Computed values

| Compound | Case | Theory | Length of the breaking Nb–N bond [Å] | Mayer bond order of the breaking Nb–N bond | Length of the breaking H–N bond [Å] | Mayer bond order of the breaking H–N bond | d(Nb–N) of the forming bond [Å] | Mayer bond order of the developing niobium–nitrogen bond |
|---|---|---|---|---|---|---|---|---|
| transition state of the gas-phase protolysis Nb(N(CH3)2)5 + N2H4 → Nb(N(CH3)2)4(NH2NH) + HN(CH3)2 | singlet path | ωB97X-D3(BJ) | 2.30 | 0.47 | 1.29 | 0.47 | 2.32 | 0.60 |